Computed values

The sulfur–calcium complex (S_N–Ca_Ga) in GaN (charge +1, spin 1/2, about Cs symmetry, nucleus: Ga with 4 N at 1.90 to 2.02 Å, 2.02 Å from the atom with the most spin) was studied in DD-PBE0 on HSE06 geometries, where its nuclear quadrupole coupling constant (NQCC) of gallium-69 equals 32.0 MHz and its atomic spin population (Voronoi partitioning) equals -0.005 electrons.

Within hybrid DFT (HSE06), Ag on Ga's site in β-Ga2O3 (space group C2/m) (charge 0, spin 1, on the Ga site with 6 O at a mean 2.00 Å, about Cs symmetry, nucleus: Ga with 6 O at 1.93 to 2.09 Å, 3.13 Å from the atom with the most spin, mean of 2 alike) is found to have a nuclear quadrupole coupling constant (NQCC) of gallium-69 of 12.4 MHz, a quadrupolar asymmetry parameter η_Q of 0.20, an atomic spin population (Voronoi partitioning) of -0.003 electrons, an atomic s spin population ρ_s (PAW sphere) of -0.002 electrons and a PAW-sphere p spin population of the atom of -0.002 electrons.